AgPt3B (P6/mmm) was studied in PET-OMat-S (machine-learned potential), where its mean atomic volume equals 14.9 Å³ per atom.